Formula  Case  Theory  Remark  Result
substitutional gallium (Ga_Hf) near the interface in an amorphous HfO2-on-In3GaZn2O8 stack, both layers amorphous  d = 1.9 Å from interface 1 into a-HfO2, local coordination 8 × O  HISS  one site in one model; includes a wider rearrangement of the stack; involves a charge at which the stack's own anions bond to each other; not converged with the cell's size; the same calculation in HSE06 missed its lab check  effective Hubbard correlation energy U of the defect at charge 0 -1.32 eV
a Ga vacancy near the interface of pseudomorphic In0.5Ga0.5As on InP(001)  8.1 Å into the In0.5Ga0.5As from interface 1, at a site bonded to 4 As  TASK  one site in one model; a broken-symmetry spin state; the same calculation in HSE06 missed its lab check  effective Hubbard correlation energy U of the defect at charge -2 0.36 eV
an As vacancy near the interface of Al2O3 on In-terminated InAs(001)  8.2 Å into the InAs from interface 2, the lower cation-terminated (001) face of InAs against Al2O3, at a site bonded to 4 In  HISS  one site in one model; a charge may be bound only by the small cell; the same calculation in HSE06 missed its lab check  effective Hubbard correlation energy U of the defect at charge -1 0.64 eV
Si vacancy near the 4H-SiC/nitrided SiO2 interface, polar faces  1.3 Å into the 4H-SiC from interface 2, the C face, (000-1), of 4H-SiC against nitrided SiO2, at a site bonded to 2 C + 2 N  DFT-r2SCAN  one site in one model; includes a wider rearrangement of the stack; the same calculation in HSE06 missed its lab check  effective Hubbard correlation energy U of the defect at charge -1 0.83 eV; effective Hubbard correlation energy U of the defect at charge -2 0.30 eV; effective Hubbard correlation energy U of the defect at charge -3 0.67 eV
O_i near the a-HfO2/a-InGaZnO4 interface  inside the amorphous HfO2 film, 5.5 Å off interface 2, +2 state bonded to 2 hafnium and 1 oxygen, -2 state bonded to 3 hafnium  DFT-r2SCAN  one site in one model; the defect moves or rebonds away from this site; its depth differs with its charge; the same calculation in HSE06 missed its lab check  effective Hubbard correlation energy U of the defect at charge +1 -0.17 eV; effective Hubbard correlation energy U of the defect at charge 0 1.09 eV
interstitial O near SiO2-covered polar faces of GaN  0.2 Å into the GaN from interface 1, the Ga face, (0001), of GaN against SiO2, bonded to 4 Ga at charge +2, bonded to 3 Ga at charge -2  DFT-r2SCAN  one site in one model; includes a wider rearrangement of the stack; the defect moves or rebonds away from this site; its depth differs with its charge; the same calculation in HSE06 missed its lab check  effective Hubbard correlation energy U of the defect at charge +1 0.39 eV
interstitial H near the interface of HfO2 on Ga-terminated GaAs(001)  2.5 Å into the GaAs from interface 2, the lower cation-terminated (001) face of GaAs against HfO2, bonded to 1 As at charge +1, bonded to 1 Ga at charge -1  HISS  one site in one model; the same calculation in HSE06 missed its lab check  effective Hubbard correlation energy U of the defect at charge 0 -0.91 eV
O vacancy near the interface of a ZrO2 and SiO2 bilayer on Si(001), ZrO2 outermost  amorphous SiO2 at its second interface with ZrO2 (interface 3), 1.7 Å into the SiO2, Si coordination 2  HISS  one site in one model; includes a wider rearrangement of the stack; not converged with the cell's size; the same calculation in HSE06 missed its lab check  effective Hubbard correlation energy U of the defect at charge +1 -2.05 eV
Hf on Si's site near the interface of monoclinic HfO2(001) on amorphous SiO2  0.9 Å into the amorphous SiO2 from interface 2, at a site bonded to 4 O  HISS  one site in one model; the same calculation in HSE06 missed its lab check  effective Hubbard correlation energy U of the defect at charge -1 0.79 eV
Te on Si's site near the interface of pseudomorphic Si0.75Ge0.25 on Si(001)  2.0 Å on the Si side of interface 1, site bonded to 4 Si atoms  DFT-r2SCAN  one site in one model; the same calculation in HSE06 missed its lab check  effective Hubbard correlation energy U of the defect at charge +1 0.24 eV
interstitial O near the interface of orthorhombic Hf0.5Zr0.5O2(100) on amorphous SiO2  3.0 Å into the orthorhombic Hf0.5Zr0.5O2 from interface 2, bonded to 1 Hf + 2 Zr at charge +1, bonded to 1 Hf + 2 Zr at charge -2  DFT-HSE06  one site in one model; the defect moves or rebonds away from this site; its depth differs with its charge; this method missed its lab check  effective Hubbard correlation energy U of the defect at charge -1 -1.29 eV
interstitial O in amorphous In-Ga-Zn oxide (In:Ga:Zn = 2:1:3)  at a site where it rests at charge 0 as a peroxide ion, with O bonded to Zn at 1.98 Å, Zn at 2.06 Å, Zn at 2.07 Å, and O bonded to Zn at 1.92 Å, In at 2.20 Å  DD-PBE0  a learned potential made the glass; not checked against measurements, and a related check on crystals missed; a single hole may be bound too weakly; one site in one model  effective U parameter (correlation energy) -0.79 eV